Compound & Space group & Theory & Lowest optical phonon frequency at Γ (imaginary shown as negative) [cm-1] \\
\hline
SnGe2Te6 & C2/c & r²SCAN & 22.94 \\